Compound  System  Functional  Remark  Thermodynamically stable charge state at EF = E_VBM of orthorhombic Hf0.5Zr0.5O2 [e]  Favoured charge state with the Fermi level at the conduction band edge of orthorhombic Hf0.5Zr0.5O2 [e]
O vacancy with added Cl near the interface of orthorhombic Hf0.5Zr0.5O2(100) on amorphous SiO2  0.7 Å into the orthorhombic Hf0.5Zr0.5O2 from interface 1  TASK  one site in one model; shallow levels aren't counted  1  -1